DFT results

formula & space group & case & theory & Cr–O distance to the 4 nearest O neighbors [Å] & radial force constant kr between Cr and each of its 4 nearest O neighbours [eV/Å²] & Cr–O distance (5th to 6th nearest O atoms) [Å] & Cr–O stretching force constant for the 5th to 6th nearest O atoms [eV/Å²] \\
\hline
ZnInGaO4 & No. 160 & Cr substitutional on In (Cr(In)), neutral defect with 3 unpaired electrons, host modeled as ordered & DFT (PBEsol) & 2.04 & 2.8 & 2.04 & 2.6 \\